## SrCa2SbO6 (P1)
r2SCAN meta-GGA results
net spin moment: 0.00 μB/atom

## ordered Ta0.5Nb0.5Mn (#123)
r2SCAN meta-GGA results
tantalum 5d occupation number per atom: 4.0
tantalum 5d band centre (filled states only, Fermi level at zero): -2.88 eV
niobium 4d occupation number per atom: 4.3
niobium 4d band centre (filled states only, Fermi level at zero): -2.82 eV
manganese 3d occupation number per atom: 5.9
manganese 3d band centre (filled states only, Fermi level at zero): -1.95 eV

## YAg2O4 (C2/c)
r2SCAN meta-GGA results
m_h at 19° to [001]: 4.0 m_e
m_h* (19° from a*): 11 m_e
b-axis hole effective mass: 27 m_e

## C4H10N2S (#14)
r2SCAN+rVV10 results
distance to the convex hull: 131 meV per atom
cohesive energy (E_coh): 4.08 eV atom⁻¹
crystallographic density D_x: 1.31 g cm⁻³

## leonardsenite (MgAlF5·2H2O)
r2SCAN + spin-orbit coupling results
energy separation of the spin-split valence bands: 0.00 meV
valence-band spin-splitting constant: 0.00 eV Å
conduction-band spin splitting Δ_c: 0.00 meV
conduction-band spin-splitting constant α: 0.00 eV Å

## Sc2Br3Cl (C2/m)
r2SCAN+rVV10 results
theoretical E_gap: 0.36 eV

## TlSbTeSe (#160)
r2SCAN+rVV10 results
effective hole mass parallel to the ab plane: 0.15 m_e
hole effective mass along [001]: 0.11 m_e

## ordered Ge0.25Si0.75 (#115)
r2SCAN meta-GGA results
conduction-band density-of-states effective mass: 0.36 m_e
effective DOS N_c (T = 300 K): 5.5e+18 cm^-3
CB1–CB2 separation: 0.41 eV
hole eff. mass: 0.29 m_e
valence band DOS mass: 0.81 m_e
effective DOS N_v (T = 300 K): 1.8e+19 cm^-3

## C4N5S3 (#2)
r2SCAN+rVV10 results
minimum C–N interatomic distance: 1.32 Å
minimum N–S interatomic distance: 1.62 Å

## Zr3Mn (#71)
r2SCAN meta-GGA results
minimum Zr–Mn interatomic distance: 3.07 Å
Zr–Zr nearest-neighbor distance: 3.07 Å

## Cs2LiYAt6 (#225)
r2SCAN+rVV10 results
volume: 45.3 A^3/atom

## Fr2Te2Se3 (#12)
HSE06 hybrid DFT results
theoretical E_gap: 0.00 eV

## Re2OBr8 (#2)
r2SCAN+rVV10 results
volume: 28.3 A^3/atom

## NiPdSb6 (#12)
r2SCAN+rVV10 results
plasma frequency: 3.66 eV
rms band velocity at the Fermi level: 4.74 ×10⁵ m/s
resistivity–mean free path product (ρλ): 18.6 ×10⁻¹⁶ Ω m²
minimum plasma frequency: 3.57 eV
largest intraband plasma frequency: 3.78 eV
ρλ product along the best axis: 17.7 ×10⁻¹⁶ Ω m²

## SrSn2GeBr8 (P2/m)
r2SCAN+rVV10 results
electric field gradient V_zz at Ge: -0.80 ×10²¹ V/m²
η of the EFG at Ge: 0.24
absolute value of eQV_zz/h at the germanium nucleus: 3.78 MHz
max. NQR freq. (Ge): 0.627 MHz

## Zr5Sn3Se (#193)
r2SCAN meta-GGA results
plasma frequency: 2.34 eV
rms band velocity at the Fermi level: 3.46 ×10⁵ m/s
resistivity–mean free path product (ρλ): 34.5 ×10⁻¹⁶ Ω m²
minimum plasma frequency: 1.99 eV
largest intraband plasma frequency: 2.93 eV
ρλ product along the best axis: 22.7 ×10⁻¹⁶ Ω m²

## IrCu3 (#166)
r2SCAN meta-GGA results
interband imaginary permittivity ε″ at 0.5 eV: 80
interband imaginary permittivity ε″ at 0.75 eV: 38
interband imaginary permittivity ε″ at 1 eV: 33
interband imaginary permittivity ε″ at 1.25 eV: 25
interband imaginary permittivity ε″ at 1.5 eV: 22
interband imaginary permittivity ε″ at 2 eV: 20

## Ca6Sn2O (#225)
r2SCAN meta-GGA results
formation energy: -1.23 eV atom⁻¹

## Na2BiSbS4 (#10)
r2SCAN + spin-orbit coupling results
energy separation of the spin-split valence bands: 0.00 meV
valence-band spin-splitting constant: 0.00 eV Å
conduction-band spin splitting Δ_c: 0.00 meV
conduction-band spin-splitting constant α: 0.00 eV Å

## minium (Pb3O4)
r2SCAN meta-GGA results
crystallographic density D_x: 8.67 g cm⁻³
lab value: density = 9.05 g/cm³ (powder)

## CeYGa3 (#63)
r2SCAN meta-GGA results
net spin moment: 0.00 μB/atom

## La3RhGa (#12)
r2SCAN meta-GGA results
elastic constant C11: 64.6 GPa
elastic constant C12: 25.6 GPa
elastic constant C13: 37.6 GPa
elastic constant C22: 89.3 GPa
elastic constant C23: 32.4 GPa
elastic constant C33: 59.6 GPa

## CuCoIrO6 (P31c)
HSE06 hybrid DFT results
largest absolute integrated magnetization in any Cu atomic sphere: 0.95 μ_B
largest absolute integrated magnetization in any Ir atomic sphere: 0.90 μ_B
largest absolute integrated magnetization in any O atomic sphere: 0.41 μ_B

## HfTiAs2 (P-3m1)
r2SCAN meta-GGA results
mean imaginary part of the interband dielectric function from 800 to 2500 nm: 25